Calculated properties

Ta3Ni2Si (space group Fd-3m)
functional: DFT-r2SCAN
remark: doubtful: the average over energy may be far from the value at the Fermi level itself, and can even change the other way
density of states within about 0.4 eV of the Fermi energy: 0.778 states/eV per atom

InAlSb2 (space group F-43m)
functional: DFT-PBEsol
volume per atom: 32 A^3/atom